DFT results

* zinc-blende GaAs, Sn incorporated on the Ga sublattice paired with N incorporated on the As sublattice, charge -1, atom: N with 3 Ga at 1.93 to 1.94 Å, part of the defect: r2SCAN ΔSCF (remark: such values missed their lab check; one k-point can split like atoms by about 0.3 eV) core-level N 1s binding-energy shift (relative to N on As's site at charge 0) -1.68 eV, initial-state part of the N 1s shift (relative to N on As's site at charge 0) -1.74 eV, final-state (screening) part of the N 1s shift (relative to N on As's site at charge 0) 0.06 eV
* Pd2Si (P-62m), Fe2P-type, uniaxial tension along [10-10], other stress components relaxed: r²SCAN Young's modulus (at small strain) 101 GPa
* GeS2 glass, one Kr atom, at one supercell's bottleneck, with a closest Kr–S contact of 3.19 Å and its centre 2.36 Å from the nearest atom of the empty host: r2SCAN on r2SCAN+rVV10 geometries (remark: not checked against measurements; a learned potential made the glass; what the saddle joins is unconfirmed; the barrier is only a lower bound for its path) barrier to permeation (highest point of the easiest path through the glass, relative to the free gas) 1.07 eV, barrier to diffusion (highest point of the easiest path through the glass, relative to the lowest site) 1.02 eV
* aminated monoclinic HfO2(001), with 3.8 bridging NH2 and 3.8 bridging OH per nm², then modified (added HCl: 5.7 per nm²), recoil ejection of Cl from the surface, kick along the outward normal to the Cl atom, which has no covalent bonds to the surface and lies 0.08 Å below the highest atom, 1.06 nm² cell at 0 K, one trajectory after a recoil of 1.248 eV: r2SCAN molecular dynamics (remark: may be off, as the trajectory didn't conserve energy well) gain in potential energy (at 20.8 fs) 0.14 eV, gain in potential energy (at 41.8 fs) 0.37 eV, gain in potential energy (at 70.3 fs) 0.49 eV, gain in potential energy (at 104.8 fs) 0.57 eV, gain in potential energy (at 136.3 fs) 0.67 eV, gain in potential energy (at 179.8 fs) 0.72 eV
* chlorine incorporated in place of oxygen in an amorphous oxide of In, Ga and Zn in the atomic ratio 2:3:1, site average: DD-PBE0 (remark: a learned potential made the glass; not checked against measurements; the sites that gave a value needn't be typical) Fermi level, counted upwards from the conduction band minimum, at which the ion takes two electrons and parts into a neutral O vacancy and a distant ion (charge +1) -0.18 eV
* bare Cu2O(111), reaction WF6 → WF5* + F* (dissociative adsorption), simulation box cross-sectional area: 1.24 nm2: rev-vdW-DF2//r2SCAN+rVV10 (remark: r2SCAN+rVV10 missed its lab check on barriers; other bonds change too) activation barrier (from the adsorbed state) 0.08 eV, transition-state energy (relative to the separated reactants) -0.96 eV, reverse barrier 0.15 eV, overall barrier (largest rise from any state to a later one) 0.08 eV
* a-SiO2 with 1.4 free OH/nm², one impact of a neutral 50 eV Ar atom, incident 75° off normal, on a line 1.09 Å from O 0.7 Å below the top and 0.87 Å from Si 1.7 Å below the top, slab at 0 K, depth measured down from the highest host atom, negative above it: r2SCAN molecular dynamics (remark: one trajectory, not a mean; a learned potential made the glass) distance from the projectile to its nearest atom (at 0.8 fs) 3.39 Å, distance from the projectile to its nearest atom (at 5 fs) 3.22 Å, distance from the projectile to its nearest atom (at 9.2 fs) 3.10 Å, distance from the projectile to its nearest atom (at 13.4 fs) 3.12 Å, distance from the projectile to its nearest atom (at 17.6 fs) 3.26 Å, distance from the projectile to its nearest atom (at 21.7 fs) 3.42 Å
* anatase TiO2, Mn incorporated on the Ti sublattice, spin state with total moment 3 μB for defect charge 0 and 4 μB for defect charge -1: HISS (remark: such barriers missed their lab check, and real ones can be far lower) classical capture barrier from the configuration-coordinate curves (electron capture at charge 0) 0.10 eV, Marcus capture barrier (electron capture at charge 0) 0.10 eV
* O-deficient site (V_O) with added S close to the a-HfO2/a-SiO2 interface, 0.3 Å deep in a-HfO2, measured from interface 1: HSE (remark: one site in one model) net spin moment (charge state 0) 0.00 μB, length of the S atom's shortest bond, to Si (charge state 0) 2.061 Å, intrinsic atomic orbital (IAO) charge of the S atom (charge state 0) -0.53 e
* H interstitial near the amorphous La2O3/amorphous SiO2 interface, z = 4.2 Å into a-SiO2 (z = 0 at interface 1), nearest bonded atoms 1 O at q = +1 and 1 Si at q = -1: HSE (remark: one site in one model; a metastable level; not converged with the cell's size; its depth differs with its charge; this method missed its lab check) transition level above valence band of amorphous La2O3 (+1/0) 4.38 eV, transition level below conduction band of amorphous La2O3 (+1/0) 0.34 eV, transition level above valence band of amorphous SiO2 (+1/0) 6.39 eV, transition level below conduction band of amorphous SiO2 (+1/0) 1.08 eV
* fourth intermediate in the aqueous cleavage of the Si-N bond of SiF3-NHSiH3 (a cluster model of silicon nitride) by F⁻, 6 further explicit waters, etchant at 1 mol/L, associative path; at this point: adduct: ωB97M-V/SMD//B3LYP-D4 Si-N Wiberg bond order (bond to the leaving group) 0.40, intrinsic atomic orbital charge on the central Si 1.96 e, intrinsic atomic orbital charge on the leaving N -0.93 e, Si-O Wiberg bond order (new bond) 0.57
* the reaction SiH2Cl2* → SiH2Cl* + Cl* on Si-terminated PtSi(011) (axes b < a < c) precovered with 17.7 Pt per nm², 1.58 nm² cell: RPBE//rev-vdW-DF2 (remark: an adsorbed state may be short-lived; the path may rise further; only an estimate, as no saddle converged; further bonds break past the saddle) reverse activation barrier from the separately adsorbed products 0.85 eV
* amorphous ternary oxide containing indium and zinc in a mole ratio of 2 to 1, O atom (bonded to 3 In and 1 Zn; 1.78 Å from the defect) at interstitial H (charge -1; as a hydroxyl; nearest metals Zn at 2.4 Å, In at 2.6 Å, In at 2.7 Å, Zn at 2.8 Å and In at 2.9 Å): LAK on r2SCAN geometries (remark: such values missed their lab check; a learned potential made the glass; it may ionize in a larger cell; metals trap two of the electrons, and in HSE06 such forms are almost never as stable as charge +1; includes a lasting rearrangement of the glass) quadrupole coupling C_Q of ¹⁷O 1.57 MHz
* a Si vacancy near the interface of pseudomorphic Ge on Si(001), 2.1 Å into the Si from interface 1, at a site bonded to 4 Si: HSE (remark: one site in one model; one charge is only metastable; the defect moves or rebonds away from this site; a nearby site is lower; a lower state of another sort isn't counted; this method missed its lab check; includes rebonding) vertical level above valence band of Ge (charge 0 to -1) 0.02 eV, vertical level above valence band of Ge (charge -1 to 0) -0.26 eV, mass-weighted displacement ΔQ between the charge states (0/-1) 13.0 amu^½ Å
* surface step WBr5* + H* → WBr4* + HBr* on the Si-terminated (112) surface of tetragonal WSi2 with 7.2 pre-adsorbed H per nm², slab area 1.24 × 10⁻¹⁴ cm² per cell: harmonic transition-state theory on optB88-vdW//rev-vdW-DF2 (remark: the same calculation in rev-vdW-DF2 missed its lab check on clean surfaces' barriers; the layer rearranges into a higher form than its reference, and a lower one may exist; the barrier may be too high, as the path starts above the reactants' lowest state; may be too fast, as any rise to the separated fragments isn't counted) log10 of the forward rate constant in s⁻¹ (200 °C, per site at unit coverages) -8.5, log10 of the forward rate constant in s⁻¹ (300 °C, per site at unit coverages) -4.7, log10 of the forward rate constant in s⁻¹ (400 °C, per site at unit coverages) -2.0
* zinc-blende GaP (F-43m), Zn incorporated on the Ga sublattice paired with Mg incorporated on the Ga sublattice, charge -1, spin 1/2, about Cs symmetry, nucleus: Mg with 4 P at 2.45 to 2.52 Å, part of the defect, 2.52 Å from the atom with the most spin: HSE (remark: probably depends on the cell's size; the isotropic part lacks core polarization) principal ²⁵Mg hyperfine value (smallest in size) -0.53 MHz, principal ²⁵Mg hyperfine value (middle in size) 3.48 MHz, principal ²⁵Mg hyperfine value (largest in size) 3.50 MHz